Task: estimate the r2SCAN+rVV10 result for InCl$_{3}$ on amorphous HfO$_{2}$ with 6.7 OH/nm² (molecular adsorption, coverage 0.84 nm⁻²) (remark: one small patch, and a learned potential made the glass).
Answer: length of the shortest adsorbate-to-surface Cl-Hf bond 2.67 Å, length of the shortest adsorbate-to-surface In-O bond 2.11 Å, shortest donor-H-to-acceptor distance in O-H···Cl hydrogen bonds from the surface 2.08 Å and largest Δr(In–Cl) upon adsorption 0.281 Å